Computed values

transition-state theory on r2SCAN+rVV10 gives the reaction [C6H3N3]H* + RuO4 → [C6H3N3]ORuO2(OH)* at a full inhibitor layer of benzotriazole (bound by benzotriazole → C6H4N3* + ½ H2; 5.0 per nm²), less one molecule per cell, on pristine (100) surface of TiN (in-plane cell area 1.78 nm², pressure of the gas 10 Pa) (remark: not checked against measurements; the adsorbed precursor is ionized, so this holds only at about one per cell; with estimated vibrations) a log10 of the prefactor of the reaction from the adsorbed state in s⁻¹ (250 °C) of 10.8 and a log10 of the rate constant of the reaction from the adsorbed state in s⁻¹ (250 °C) of 1.6.
transition-state theory on r2SCAN+rVV10 gives the reaction O-H* + Hf(MeCp)2Me(OMe) → O-Hf(MeCp)2(OMe)* + CH4 (Hf(MeCp)2Me(OMe) = methoxo(methyl)bis(methylcyclopentadienyl)hafnium) on amorphous SiO₂ after drying, with exposed, strained Si and a free OH coverage of 1.4 per nm² (in-plane cell area 1.45 nm², pressure of the gas 10 Pa) (remark: this method missed its lab check on sticking probabilities; one patch of a glass that a learned potential made; the slab has a lower form; with estimated vibrations) a log10 of the prefactor of the reaction from the adsorbed state in s⁻¹ (250 °C) of 12.9 and a log10 of the rate constant of the reaction from the adsorbed state in s⁻¹ (250 °C) of -4.0.
transition-state theory on HSE06-D3(BJ)//r2SCAN+rVV10 predicts that RuO4 adsorbed on Si(100)-2×1 fully covered by H–Si–Si–OH dimers with the same orientation along the row (slab cell with a surface area of 1.18 nm²) (remark: not checked against measurements; a lower, reacted state exists; an electron probably moves on adsorption) has a Arrhenius activation energy of molecular desorption (250 °C) of 0.82 eV, a log10 of the rate constant of molecular desorption in s⁻¹ (150 °C) of 6.4, a log10 of the rate constant of molecular desorption in s⁻¹ (250 °C) of 8.3, a log10 of the rate constant of molecular desorption in s⁻¹ (350 °C) of 9.5 and a log10 of the rate constant of molecular desorption in s⁻¹ (450 °C) of 10.4.
transition-state theory on rev-vdW-DF2//r2SCAN+rVV10 predicts that the reaction O-H* + HfCp(OMe)3 → O-Hf(C5H5)(OMe)2* + MeOH (HfCp(OMe)3 = (cyclopentadienyl)trimethoxohafnium) at a full inhibitor layer of butanethiol (bound by BuSH + OH* → C4H9S* + H2O; 3.3 per nm²), less one molecule per cell, on non-crystalline HfO₂ with 6.7 surface OH groups per square nanometer (in-plane cell area 1.19 nm², pressure of the gas 10 Pa) (remark: not checked against measurements; one patch of a glass that a learned potential made; with estimated vibrations) has a Arrhenius activation energy of the reaction from the adsorbed state (250 °C) of 0.58 eV, a log10 of the rate constant of the reaction from the adsorbed state in s⁻¹ (250 °C) of 7.5, a log10 of the reverse rate constant in s⁻¹ (250 °C) of 13.0 and a log10 of the reaction probability per collision (250 °C) of -2.6.
optB88-vdW//r2SCAN+rVV10 gives MoCl5 adsorbed on a full inhibitor layer of acetic acid (bound by AcOH + OH* → C2H3O2* + H2O; 3.4 per nm²) on OH-terminated a-WO₃ (4.1 OH/nm²) as a model for tungsten native oxide (slab cell with a surface area of 1.46 nm²) (remark: not checked against measurements; one patch of a glass that a learned potential made) a molecular adsorption energy (negative if bound) of -1.22 eV.
transition-state theory on rev-vdW-DF2//r2SCAN+rVV10 predicts that the reaction TiBr4 → TiBr3* + Br* at a full inhibitor layer of butanethiol (bound by BuSH → C4H9S* + ½ H2; 6.1 per nm²) on pristine Cu(111) (in-plane cell area 1.48 nm², pressure of the gas 10 Pa) (remark: not checked against measurements; a product has no bond to the surface, and might desorb; an inhibitor lifts off the surface, over an unknown barrier; from a constrained structure, not a true saddle; includes a rearrangement of the surface; the inhibitors move aside, over an unknown barrier; the top may be a constrained point on the way into the layer; with estimated vibrations) has a log10 of the net rate per site in s⁻¹, ignoring competing reactions (250 °C) of -20.7, a log10 of the net rate per site in s⁻¹, ignoring competing reactions (400 °C) of -16.3 and a log10 of the net rate per site in s⁻¹, ignoring competing reactions (550 °C) of -13.4.
transition-state theory on r2SCAN+rVV10 predicts that the reaction MoO2(acac)2 → MoO(acac)2* + O* (MoO2(acac)2 = bis(acetylacetonato)dioxomolybdenum) on bare Pt(111) (1.67 nm² cell, gas at 10 Pa) (remark: this method missed its lab check on sticking probabilities; a higher saddle may lie on the way; an unconfirmed saddle; its electronic state is in doubt; with estimated vibrations) has a log10 of the prefactor of the reaction from the adsorbed state in s⁻¹ (250 °C) of 16.0 and a log10 of the rate constant of the reaction from the adsorbed state in s⁻¹ (250 °C) of 3.5.
transition-state theory on rev-vdW-DF2//r2SCAN+rVV10 gives MoO2Br2 adsorbed on a full inhibitor layer of aniline (bound by aniline → C6H6N* + ½ H2; 2.7 per nm²), less one molecule per cell, on pristine W(110) (in-plane cell area 1.48 nm², pressure of the gas 10 Pa) (remark: not checked against measurements; with estimated vibrations) a log10 of the equilibrium fractional coverage by the intact molecule, ignoring reactions (400 °C) of 0.0.
HSE06-D3(BJ)//r2SCAN+rVV10 predicts that the reaction Mo(PhEt)* + H2 → MoH(PhEt·H)* on AlN(0001), with NH2 on three in four of the top Al atoms and NH3 on the rest, carrying the product of Mo(PhEt)2 → Mo(PhEt)* + PhEt (slab cell with a surface area of 1.00 nm²) (remark: not checked against measurements; a higher saddle may lie on the way; a lower path may exist; its electronic state is in doubt; the polar slab has an unscreened field; the precursor's own reaction is doubtful; the reference surface relaxed to a lower form) has a transition-state energy (relative to the separated reactants) of 0.67 eV.
r2SCAN+rVV10 predicts that the reaction MoCl5 → MoCl4* + Cl* at a full inhibitor layer of aniline (bound by aniline + OH* → C6H6N* + H2O; 3.3 per nm²) on hydroxylated hexagonal La2O3(0001), with 10.0 OH per nm² (1.20 nm² cell) (remark: not checked against measurements; a higher saddle may lie on the way; an unconfirmed saddle; other bonds change too; the adsorbed precursor is ionized, so this holds only at about one per cell; the inhibitors move aside, over an unknown barrier; the slab has a lower form; the surface has many forms, and lower ones may exist) has an activation barrier (from the adsorbed state) of 0.62 eV.
transition-state theory on r2SCAN+rVV10 gives the reaction C4H10O3P* → C4H10O2P* + O* at a full inhibitor layer of butylphosphonic acid (bound by BuPO3H2 → PC4H10O3* + ½ H2; 5.4 per nm²) on pristine Co(0001) (slab cell with a surface area of 1.47 nm²) (remark: this method missed its lab check on layers' densities and losses; faster ways of decomposing weren't searched; the product can fall back, so it assumes a further step that takes 1 s; the products may lie far above their lowest places; with estimated vibrations) a log10 of the net rate per site in s⁻¹, ignoring competing reactions (150 °C) of -15.2, a log10 of the net rate per site in s⁻¹, ignoring competing reactions (250 °C) of -12.3, a log10 of the net rate per site in s⁻¹, ignoring competing reactions (350 °C) of -10.4 and a log10 of the net rate per site in s⁻¹, ignoring competing reactions (450 °C) of -9.0.
optB88-vdW//r2SCAN+rVV10 predicts that the reaction O-[C3H9Si]* + TiCl4 → O-TiCl3* + [C3H9Si]Cl at a full inhibitor layer of (dimethylamino)trimethylsilane (bound by SiMe3(NMe2) + H* → SiC3H9* + C2H7N; 3.4 per nm²), less one molecule per cell, on non-crystalline TiO₂ with 4.1 surface OH groups per square nanometer (slab cell with a surface area of 1.46 nm²) (remark: not checked against measurements; one patch of a glass that a learned potential made) has a transition-state energy (relative to the separated reactants) of 0.28 eV, an activation barrier (from the adsorbed state) of 1.21 eV, a reaction energy (from the separated reactants to the adsorbed products) of -0.18 eV and a reaction energy (from the separated reactants to the separated products) of 0.14 eV.
ωB97M-V//r2SCAN+rVV10 gives the reaction Si3H8 → SiH(SiH3)2* + H* (with one of the surface's OH pulled off it and onto the Si in the product's settled form, so that the unit has no bond to the surface) on non-crystalline Al₂O₃ with 7.2 surface OH groups per square nanometer (slab cell with a surface area of 1.11 nm²) (remark: not checked against measurements; a product has no bond to the surface, and might desorb; one patch of a glass that a learned potential made; the slab has a lower form) a reaction energy (from the separated reactants to the adsorbed products, with the surface annealed) of -0.29 eV.
transition-state theory on r2SCAN+rVV10 predicts that MoCl5 adsorbed on a full inhibitor layer of butanethiol (bound by BuSH → C4H9S* + ½ H2; 7.0 per nm²) on pristine Rh(111) (slab cell with a surface area of 0.99 nm²) (remark: not checked against measurements; r2SCAN+rVV10's magnetism here may be an artefact; the adsorbed precursor is ionized, so this holds only at about one per cell; with estimated vibrations) has a Arrhenius activation energy of molecular desorption (400 °C) of 0.99 eV, a log10 of the prefactor of molecular desorption in s⁻¹ (400 °C) of 16.8, a log10 of the rate constant of molecular desorption in s⁻¹ (250 °C) of 7.3, a log10 of the rate constant of molecular desorption in s⁻¹ (400 °C) of 9.4 and a log10 of the rate constant of molecular desorption in s⁻¹ (550 °C) of 10.8.
r2SCAN+rVV10 gives RuO4 adsorbed on W-terminated WC(0001), bare (slab cell with a surface area of 0.88 nm²) (remark: not checked against measurements; a bond of the adsorbed molecule is much longer than in the gas; a lower, reacted state exists) a molecular adsorption energy (negative if bound) of -7.68 eV.
optB88-vdW//r2SCAN+rVV10 gives the reaction Hf(NO3)4 → HfN4O12* (with its ring open) at a full inhibitor layer of acetylacetone (enol) (bound by Hacac → C5H7O2* + ½ H2; 2.5 per nm²), less one molecule per cell, on bare Ru(0001) (1.57 nm² cell) (remark: not checked against measurements; other bonds change too; the true top may be higher) a transition-state energy (relative to the separated reactants) of -4.48 eV.
rev-vdW-DF2//r2SCAN+rVV10 predicts that the reaction N-H* + Ru(C6H6)(chd) → N-Ru(chd)(C6H6·H)* (Ru(C6H6)(chd) = (benzene)(1,3-cyclohexadiene)ruthenium) on β-Si₃N₄(0001) with 6.0 × 10¹⁴ cm⁻² OH and 6.0 × 10¹⁴ cm⁻² NH (slab cell with a surface area of 1.50 nm²) (remark: r2SCAN+rVV10 missed its lab check on barriers; a lower path may exist; a structure isn't fully relaxed; other bonds change too; the saddle may be that of another motion; the slab has a lower form) has an activation barrier (from the adsorbed state) of 3.34 eV and a transition-state energy (relative to the separated reactants) of 2.72 eV.
rev-vdW-DF2//r2SCAN+rVV10 gives the reaction Hf(NMe2)4 → Hf(NMe2)3* + NMe2* (Hf(NMe2)4 = tetrakis(dimethylamido)hafnium) at a full inhibitor layer of 3-hexyne (bound by hexyne → C6H9* + ½ H2; 3.2 per nm²), less one molecule per cell, on uncovered cubic TaN(100) in a distorted form (slab cell with a surface area of 1.54 nm²) (remark: not checked against measurements; its electronic state is in doubt; the ideal slab's distortion is peculiar to this cell) a reaction energy (from the separated reactants to the adsorbed products) of 0.16 eV.
rev-vdW-DF2//r2SCAN+rVV10 gives MoO2Cl2 adsorbed on a full inhibitor layer of acetic acid (bound by AcOH + OH* → C2H3O2* + H2O; 4.1 per nm²), less one molecule per cell, on amorphous MoO3 with 4.1 OH per nm² (a model of molybdenum's native oxide) (1.46 nm² cell) (remark: not checked against measurements; a structure isn't fully relaxed; one patch of a glass that a learned potential made; the reference layer relaxed to a lower form) a molecular adsorption energy (negative if bound) of -0.50 eV.
optB88-vdW//r2SCAN+rVV10 gives the reaction MoO2Cl2 → MoO2Cl* + Cl* at a full inhibitor layer of 1,3-diisopropylimidazol-2-ylidene (bound by IiPr → C9H15N2* + ½ H2; 2.0 per nm²), less one molecule per cell, on pristine Mo(110) (slab cell with a surface area of 1.54 nm²) (remark: not checked against measurements) a reaction energy (from the separated reactants to the adsorbed products) of -4.88 eV.
HSE06-D3(BJ)//r2SCAN+rVV10 gives the reaction Ru(EtCp)* + H2 → RuH* + EtCpH on hydroxylated monoclinic ZrO2(-111), with 4.5 bridging OH per nm², carrying the product of O-H* + Ru(EtCp)(NC4H4) → O-Ru(EtCp)* + pyrrole (slab cell with a surface area of 1.33 nm²) (remark: not checked against measurements; the precursor's own reaction is doubtful) a reaction energy (from the separated reactants to the separated products) of 3.08 eV.